r²SCAN predicts that InGaP₂ [R3̄m] has a formation enthalpy of -0.05 eV per atom.
PBEsol gives YPS4 [I-4] a formation enthalpy of -0.93 eV per atom.
r²SCAN predicts that SnCu₂Sb [P6̄m2] has a formation enthalpy of 0.01 eV per atom.
PBE predicts that ScInN₂ [R3̄m] (remark: doubtful: it includes the strain energy of another functional's geometry) has a formation enthalpy of -0.77 eV per atom.